{"formula": "CH3CHI on (111)-oriented rhodium with a preadsorbed MeCp density of 1.9 × 10¹⁴ cm⁻²", "case": "periodic surface cell of 1.57 square nanometres", "xc": "rev-vdW-DF2", "remark": "an adsorbed state may be short-lived", "total net Bader charge summed over the adsorbate atoms [e]": -0.04, "ΔWF on adsorption [eV]": -0.14, "highest harmonic vibrational frequency of the adsorbate [cm⁻¹]": 3023}
{"formula": "AlH(CH3) adsorbed on the Al/Rh-terminated (110) surface of RhAl precovered with Al at 15.8 nm⁻²", "case": "periodic surface cell of 1.01 square nanometres", "xc": "rev-vdW-DF2", "remark": "the surface itself rearranges; an adsorbed state may be short-lived", "total net Bader charge summed over the adsorbate atoms [e]": -0.29, "ΔWF on adsorption [eV]": -0.08, "highest harmonic vibrational frequency of the adsorbate [cm⁻¹]": 3016}